transition-state theory with Eckart tunneling on PW6B95-D3(BJ)//ωB97X-D3(BJ) gives the gas-phase insertion Si(CH3)3(N(CH3)2) + SiHCl → CH3N(CH3)Si(CH3)2SiHClCH3 (remark: the same calculation in ωB97M-V missed its lab check on rates; may be far slower at low pressure) a common logarithm of the high-pressure limiting rate coefficient in cm³ molecule⁻¹ s⁻¹ at 100 °C of -21.7, a common logarithm of the high-pressure limiting rate coefficient in cm³ molecule⁻¹ s⁻¹ at 200 °C of -20.5, a common logarithm of the high-pressure limiting rate coefficient in cm³ molecule⁻¹ s⁻¹ at 300 °C of -19.7 and a common logarithm of the high-pressure limiting rate coefficient in cm³ molecule⁻¹ s⁻¹ at 400 °C of -19.1. HSE06 on r2SCAN geometries predicts that an In atom (with a share of the trapped electrons; neighbours O at 2.08, 2.13 and 2.18 Å; nearest metal In at 2.95 Å; 4.0 Å from the defect) at an O vacancy holding one H (charge -1; as H on metal; the missing O was bonded to 2 In, 1 Ga and 1 Zn; nearest metals Ga at 1.9 Å, Zn at 2.1 Å, In at 2.2 Å, In at 2.4 Å and In at 3.6 Å) in In-Ga-Zn oxide (amorphous, 3:2:1 metal atomic ratio) (remark: such values missed their lab check, which had only other elements; a learned potential made the glass; it may ionize in a larger cell; metals trap two of the electrons, and in HSE06 such forms are almost never as stable as charge +1) has a ¹¹⁵In nuclear quadrupole coupling constant (C_Q) of -207 MHz and a ηQ of 0.78. r²SCAN predicts that N-doped tetragonal (P42/nmc) Hf0.5Zr0.5O2 with N on 3.12% of anion sites and charge-compensating O vacancies on 1.56% of O sites (epitaxially strained to the (111) plane of the polar phase at +2% biaxial strain, in its own lowest-energy orientation, single Hf16Zr16O61N2 SQS) (remark: not checked against measurements; the tetragonal cell is distorted, and is tetragonal only on average) has a short lattice constant of the pseudocubic cell of 5.114 Å, an intermediate edge length of the pseudocubic cell of 5.127 Å and a length of the longest pseudocubic cell edge of 5.219 Å. rev-vdW-DF2 predicts that an adlayer of atomic F on Al-terminated Ni2Al3(10-11) (1.21 nm² cell) (remark: not checked against measurements; the surface itself rearranges; may be far too high, as forms that rebuild the surface were set aside) has an average formation energy per adsorbed species at 19.0 per square nanometre, relative to F2 in the gas phase of -4.39 eV and an average formation energy per adsorbed species at 19.9 per square nanometre, relative to F2 in the gas phase of -4.34 eV. r2SCAN+rVV10 on r2SCAN geometries predicts that an Ge atom dissolved interstitially in amorphous Zr2Al2O7 (mean of per-cell minimum-energy sites) (remark: not checked against measurements; a learned potential made the glass) has a (4+/2+) CTL above the VBM of 2.01 eV and a (2+/0) CTL above the VBM of 3.08 eV. r²SCAN gives a silver atom occupying an indium lattice site in bixbyite In2O3 in Ia-3 (In sublattice position coordinated by 6 O atoms, mean separation 2.18 Å, total spin magnetization 1 μB (charge state +1), 0 μB (charge state 0), metastable state of the 0 defect) (remark: a lower electronic state was found; the host also self-traps holes; such energies were too low in their lab check) a vertical emission energy for radiative capture of a hole by the defect in charge state 0 of 0.05 eV and a vertical valence-band-to-defect transition energy, initial charge +1 of 1.53 eV. r2SCAN with half a core hole predicts that an O atom (of a hydroxyl; neighbours Zn at 1.96 Å (which has 5 O), Ga at 2.10 Å (5 O), Zn at 2.40 Å (5 O); H at 0.973 Å; 0.97 Å from the defect) at interstitial H (charge +1; as a hydroxyl; nearest metals Zn at 2.4 Å, Ga at 2.7 Å, Zn at 2.8 Å, Ga at 2.8 Å and Zn at 2.9 Å) in amorphous InGaZnO4 with a low mass density of 5.53 g cm⁻³ (remark: such values missed their lab check; a learned potential made the glass) has a change in oxygen K-edge X-ray absorption onset energy from that of the same atom without the defect of 2.07 eV and an E_centroid(with defect) − E_centroid(without defect) for the same atom's O K-edge absorption of 0.97 eV. G0W0@ωB97X-D3(BJ)//ωB97X-D3(BJ) gives gaseous TaCl4(StBu) (name: (tert-butanethiolato)tetrachlorotantalum) (remark: not checked against measurements) a binding energy of occupied level 1 counted down from the HOMO, degenerate levels counted once of 9.9 eV, a binding energy of occupied level 2 counted down from the HOMO, degenerate levels counted once of 10.4 eV, a binding energy of occupied level 3 counted down from the HOMO, degenerate levels counted once of 11.1 eV, a binding energy of occupied level 4 counted down from the HOMO, degenerate levels counted once of 11.3 eV, a binding energy of occupied level 5 counted down from the HOMO, degenerate levels counted once of 11.6 eV and a binding energy of occupied level 6 counted down from the HOMO, degenerate levels counted once of 12.3 eV.